First-principles data

Task: estimate the r2SCAN+rVV10 result for Cs2SeI4 (I4/mmm).
Answer: m_e* in the ab plane 0.37 mₑ

Task: estimate the r²SCAN result for SrGa2H2 (P-3m1).
Answer: Re(ε) at 633 nm 9.4 and imaginary relative permittivity (2nk) at 633 nm 12

Q: What does r²SCAN give for Ti5Sn (P-62m)?
A: The reflectance at a wavelength of 450 nm is 52 %, the reflectance at a wavelength of 550 nm is 57 %, the reflectance at a wavelength of 633 nm is 57 % and the reflectance at a wavelength of 650 nm is 59 %.

Q: What does r2SCAN+U+rVV10 give for Rb2CuMnBr6 (I4/mmm)?
A: The saturation magnetic polarisation J_s is 0.16 T and the degree of spin polarisation at the Fermi energy is 100 %.